Computed values

r²SCAN+U+rVV10 predicts that the CuFe$_{2}$GeC$_{2}$O$_{4}$F$_{12}$(100) surface (space group C2/c) has a surface energy of 0.5 J/m^2. r²SCAN predicts that the Ti$_{2}$VGa(111) surface (space group F$\bar{4}$3m) has a surface energy of 1.9 J/m^2.